r²SCAN predicts that monoclinic Hg3Se2Sn3Te4 in C2/m, #12 (C2/m ordering, 33% unlike pairs) has a heat of formation of -0.19 eV/atom.

RPA@r²SCAN predicts that rhombohedral AsHgP in R3m, #160 (remark: doubtful: it includes the strain energy of another functional's geometry) has a heat of formation of 0.05 eV/atom.

GGA-PBEsol gives orthorhombic NbTa2W5 in Cmmm, #65 a heat of formation of -0.09 eV/atom.

r²SCAN gives Zr3SiAs in Cmcm a heat of formation of -0.88 eV/atom.

MS0 predicts that trigonal La2O6U in P-3m1, #164 has a heat of formation of -3.53 eV/atom.

HSE gives CaAgZnSi2 in C2 (remark: doubtful: it includes the strain energy of another functional's geometry) a heat of formation of -0.30 eV/atom.

LDA gives cubic AlRh2Ti in Fm-3m, #225 a heat of formation of -1.02 eV/atom.

SevenNet-l3i5 (machine-learned potential) gives orthorhombic Ga2O5Si in Cmcm, #63 a heat of formation of -2.07 eV/atom.